Computed values

With r2SCAN, we obtain for LuY₇O₁₂ (I2₁2₁2₁, No. 24) a Lu 5d PDOS per atom integrated over occupied states of 1.2, an occupied Lu 5d band center relative to the valence band maximum of -2.05 eV, a Lu 4f PDOS per atom integrated over occupied states of 14, an occupied Lu 4f band center relative to the valence band maximum of -1.34 eV, an Y 4d PDOS per atom integrated over occupied states of 1.2 and an occupied Y 4d band center relative to the valence band maximum of -2.05 eV.

Calculations on Mg₄Rh₅Ge (P4/mmm, No. 123) with r2SCAN yield a shortest Rh–Ge distance of 2.57 angstrom and a shortest Mg–Rh distance of 2.64 angstrom.

With HSE06, we obtain for CsK₂VBr₈ (P2/m, No. 10) a computed band-gap energy of 0.0 eV.

With r2SCAN, we obtain for V₃CrPt₁₂ (P4/mmm, No. 123) a Vzz(Cr) of -1.09 ×10²¹ V/m², an EFG asymmetry parameter η at the Cr site of 0.00, an absolute value of eQV_zz/h at the chromium nucleus of 3.95 MHz and a highest pure quadrupole resonance frequency of chromium of 1.98 MHz.

Calculations on CsLaMgBr₆ (P3̄1c, No. 163) with HSE06 yield a computed band-gap energy of 5.5 eV.

Calculations on Mg₆ZnIn (P6̄m2, No. 187) with r2SCAN yield a Fermi-level density of states of 0.33 per eV per atom.

Calculations on KZnGaBr₄ (P2₁/m, No. 11) with r2SCAN+rVV10 yield an electron density-of-states effective mass of 1.7 mₑ, a Nc at 300 K of 5.3e+19 cm^-3, an energy offset of the second conduction band from the first of 0.17 eV, a hole effective mass mh* of 1.7 mₑ, a mh* (DOS) of 2.4 mₑ and an effective density of states in the valence band at 300 K of 9.2e+19 cm^-3.

With r2SCAN+rVV10, we obtain for BaPb₂SnBr₈ (P2/m, No. 10) a me* along b of 0.34 mₑ, an effective electron mass at 11° to the c direction of 0.76 mₑ and an electron effective mass at 11° from the normal to the bc plane of 2.8 mₑ.

Calculations on Y₄Ir₇Si₆ (Im3̄m, No. 229) with r2SCAN yield a formation energy per atom of -1.1 eV atom⁻¹.

Calculations on C₁₄H₂₁N₃OS (P1̄, No. 2) with r2SCAN+rVV10 yield an average electron effective mass of 4.60 mₑ.

With r2SCAN, we obtain for Ag₂HgF₄ (Imma, No. 74) a m*h,a of 3.9 mₑ, a hole effective mass along the c axis of 4.2 mₑ and a mh* along b of 22 mₑ.

With r2SCAN, we obtain for ZrPt6Cu5 (Cmmm) an electronic density of states N(EF) with SO coupling of 0.38 per eV per atom and a SOC-corrected cohesive energy of 5.09 eV atom⁻¹.

With r2SCAN, we obtain for La₂Ni₃GaGe₄ (P4̄m2, No. 115) an intraband plasma frequency of 4.28 eV, a square root of the mean-square Fermi velocity of 5.32 ×10⁵ m/s, a product of resistivity and mean free path of 15.2 ×10⁻¹⁶ Ω m², a minimum plasma frequency of 2.46 eV, a largest intraband plasma frequency of 4.95 eV and a best-axis ρλ of 11.6 ×10⁻¹⁶ Ω m².

With r2SCAN, we obtain for CoNi₁₄Pt (Amm2, No. 38) a mean atoms-in-molecules (AIM) basin volume for Co of 10.1 Å³, a mean atoms-in-molecules (AIM) basin volume for Ni of 10.6 Å³ and a mean atoms-in-molecules (AIM) basin volume for Pt of 16.0 Å³.

Calculations on Ca₆PdAg₅ (Cmmm, No. 65) with r2SCAN yield a Ca 3d contribution to N(EF) in states per eV per Ca atom of 0.80, a Pd 4d contribution to N(EF) in states per eV per Pd atom of 0.097 and an Ag 4d contribution to N(EF) in states per eV per Ag atom of 0.029.

Calculations on InTiMoO₆ (P4₂nm, No. 102) with HSE06 yield a computed band-gap energy of 2.1 eV.

With r2SCAN, we obtain for SrRh₂Ga₂ (Fddd, No. 70) (remark: metallic, and in good metals electrons carry most of the heat) a Pugh's ductility index (B/G) of 2.59, a longitudinal speed of sound of 4.31 km s⁻¹, a S-wave velocity VS of 2.18 km s⁻¹, a Debye velocity of 2.44 km s⁻¹, a Debye temperature θD of 266 K and an amorphous limit of the lattice thermal conductivity of 0.65 W/(m·K).

Calculations on La₆TeSe₂S₃ (C2/m, No. 12) with r2SCAN+rVV10 yield a mean atoms-in-molecules (AIM) basin volume for La of 23.3 Å³, a mean atoms-in-molecules (AIM) basin volume for Te of 39.4 Å³, a mean atoms-in-molecules (AIM) basin volume for Se of 33.6 Å³ and a mean atoms-in-molecules (AIM) basin volume for S of 28.1 Å³.

Calculations on Tl₃Pu₂Br₈ (C2/m, No. 12) with r2SCAN+U yield a formation energy per atom of -1.5 eV atom⁻¹.

Calculations on Dy₃Zn₁₁ (Immm, No. 71) with r2SCAN yield a Fermi-level density of states of 0.41 per eV per atom.

Calculations on Rb₂LiFeF₆ (Fm3̄m, No. 225) with HSE06 yield a computed Eg (direct) of 5.15 eV.

With r2SCAN, we obtain for Ag5Au2Ga2 (C2/m) a mean Bader effective charge QB of Ag of 0.03 e, a mean Bader effective charge QB of Au of -0.56 e and a mean Bader effective charge QB of Ga of 0.47 e.

Calculations on Zr3C (R-3m) with r2SCAN yield a single-crystal elastic constant C11 of 245 GPa, a single-crystal elastic constant C12 of 69.4 GPa, a single-crystal elastic constant C13 of 55.4 GPa, a single-crystal elastic constant C33 of 188 GPa, a single-crystal elastic constant C44 of 19.2 GPa and a single-crystal elastic constant C14 of 8.2 GPa.

Calculations on Ca₂PdCuAl₄ (Amm2, No. 38) with r2SCAN yield a V/N of 20 Å3/atom.